Simulation summary

formula, symmetry, theory, density ρ [g/cc], cohesion energy [eV/atom], total DOS at the Fermi energy [per eV per atom]
PdPtTl2, Cmcm, r2SCAN, 14.68, 3.61, 0.292